Simulation summary

[LDA] In3Ga2AlP6 (Cm), Pb on the Ga site (Pb_{Ga}) (site 2 of 2), 1 in every 6 substituted (remark: doubtful): net spin magnetisation per cell = 0.174 Bohr magnetons, maximum spin magnetic moment on a single atom = 0.032 Bohr magnetons
[r2SCAN] WMoO6 (P4mm), neutral O vacancy (next to 1 Mo), 32-atom cell (remark: doubtful): net spin magnetisation per cell = 0.443 Bohr magnetons, maximum spin magnetic moment on a single atom = 0.182 Bohr magnetons